DFT results

a regular Si-N bond near the interface of Si3N4 on Si(001) (1.8 Å into the amorphous Si3N4 from interface 1, total charge 0, reaction: among the atoms of Si-N + H2, a step that breaks H-H and forms Si-H, Si-H and N-H) was studied in HSE06 (remark: one path at one site in one model; a more direct path may be much lower; not checked against measurements), where its E<sub>a</sub>,fwd equals 1.56 eV and its energy of the transition state relative to the final state equals 0.59 eV. iron at the coincidence-lattice interface of molybdenum (110) with the (0001) face of β-phase Si<sub>3</sub>N<sub>4</sub> (most stable site, one solute atom per 1.05 nm², matched at 15:2 surface cells, rotated by 19.5°, Si3N4 strained by 3.6% and 1.5%) was studied in r²SCAN (remark: an idealized interface, with no sites tried inside the Si3N4), where its closest Fe-Si separation at the solute atom equals 2.35 angstrom, its closest Fe-Mo separation at the solute atom equals 2.51 angstrom, its closest Fe-N separation at the solute atom equals 3.18 angstrom, its Bader charge of the Fe solute equals -0.23 e, its Hirshfeld spin moment of the Fe solute equals 2.28 μ_B and its volume of the Voronoi polyhedron around the Fe solute equals 14.8 Å^3. The N-F pair (NO–FO) in tetragonal zirconium silicate (ZrSiO<sub>4</sub>) (space group #141) (charge +1, spin 1/2, about Cs symmetry, nucleus: Zr with 6 O at 2.07 to 2.25 Å, 1 N at 2.22 Å and 1 F at 2.61 Å, 2.22 Å from the atom with the most spin) was studied in HSE06, where its e²qQ/h (⁹¹Zr) equals -47.6 MHz, its η<sub>Q</sub> equals 0.15, its Voronoi spin population of the atom equals -0.005 electrons, its PAW-sphere s spin population of the atom equals -0.003 electrons, its integrated p spin density inside the atomic PAW sphere equals -0.001 electrons and its d-orbital spin population in the atom's PAW sphere equals -0.006 electrons. An O atom (neighbours Ga at 1.93 Å (which has 3 O), Ga at 1.93 Å (6 O), In at 2.19 Å (6 O); 3.29 Å from the defect) at an O vacancy with one H 3.2 Å away (charge -1; as H on metal; the missing O was bonded to 3 In and 1 Ga; the metals nearest to the vacant site are Ga at 1.7 Å, In at 1.8 Å, In at 2.5 Å, Ga at 3.6 Å and Ga at 3.7 Å) in a-In-Ga-O (cation ratio In:Ga = 1:1) was studied in r²SCAN (remark: such values missed their lab check; a learned potential made the glass; metals trap two of the electrons, and in HSE06 such forms are almost never as stable as charge +1), where its ¹⁷O quadrupole coupling C_Q (eQV_zz/h) equals -2.29 MHz and its asymmetry parameter η of the electric field gradient tensor equals 0.86.